We ran DFT (r2SCAN) on NaSr₂LaMg₄Be₄Al₈N₁₆ in I4̄, tetragonal (without spin polarization) and found that its formation energy is -1.26 eV per atom.

When Ca₃MgSe₄ in Cmmm, orthorhombic is calculated with r2SCAN+rVV10, the volume is 24.4 Å³ per atom.

When Hf₂CuSi₂PSe in P4/nmm, tetragonal is calculated with r2SCAN+rVV10, the mean surface energy of the equilibrium shape is 0.72 J/m², the share of the equilibrium shape on its main form of face is 72 %, the flatness of the equilibrium shape is 5.46, the elongation of the equilibrium shape is 1, the sphericity of the equilibrium shape is 0.61 and the formation energy of a 5 nm particle is -0.759 eV per atom.

When PaSnGe (021) in Cmcm, orthorhombic is calculated with DFT (r2SCAN) (remark: on (021), next to Pa and Sn), the barrier to splitting gaseous H2 in r2SCAN is 0 eV, the barrier to splitting adsorbed H2 in r2SCAN is 0.23 eV, the transition-state energy for splitting H2 in r2SCAN is 0.00 eV and the energy of H2's fragments side by side in r2SCAN is -0.38 eV.